Computed values

r2SCAN+rVV10 predicts that Sr$_{11}$InSb$_9$ [Iba2] has a principal EFG component V$_{zz}$ at the In site of -5.49 ×10²¹ V/m², a quadrupole asymmetry parameter for indium of 0.72, a magnitude of the In quadrupole coupling constant of 102 MHz and an In NQR frequency ν$_{NQR}$ (highest line) of 16.3 MHz.
r²SCAN gives EuNiGe3 [I4mm] a Ni–Ge nearest-neighbor distance of 2.32 angstrom and a Eu–Ge nearest-neighbor distance of 3.16 angstrom.
r²SCAN gives Cu$_6$AuZn$_5$ [Immm] a wavelength of the reflectance dip of 480 nm and a R at the reflectance dip of 45 %.
r²SCAN predicts that HfZrBi [Pnma] has a D(E$_F$) with spin-orbit interaction of 0.57 per eV per atom.
r²SCAN gives Mg$_5$HfPd$_6$ [Immm] a plasma frequency of 5.08 eV, a Fermi velocity v$_F$ (rms) of 6.13 ×10⁵ m/s, a figure of merit ρ$_{0λ}$ of 12.6 ×10⁻¹⁶ Ω m², a min. plasma freq. of 4.55 eV, a maximum plasma energy ħω_p of 5.84 eV and a resistivity–mean free path product along the best axis of 10.2 ×10⁻¹⁶ Ω m².
r²SCAN gives Ca$_2$Cu$_3$Al$_9$ [C2/c] a cell volume per atom of 16.8 A^3/atom.
r²SCAN predicts that HfTiSb [P4/nmm] has a reflectance at 450 nm of 45 %, a reflectance at 550 nm of 51 %, a reflectance at 633 nm of 53 % and a reflectance at 650 nm of 53 %.
HSE06 predicts that TcH$_6$F$_{12}$ [R$\bar{3}$] has a computed minimum direct band gap of 2.05 eV.